crystal  functional  remark  activation energy from the adsorbed reactant [eV]
CHCH(O)CHC(ads) → CCHCH(C)O(ads) + H(ads) on the Ru(0001) surface  RPBE//rev-vdW-DF2  -  0.34
conversion of the ring species cyclo[C(CH2CH3)CHCH(O)CHCHCH]* to cyclo[C(CHCH3)CHCH(O)CHCHCH]* with release of H* onto Mo(111)  optB88-vdW//rev-vdW-DF2  the same calculation in rev-vdW-DF2 missed its lab check  0.19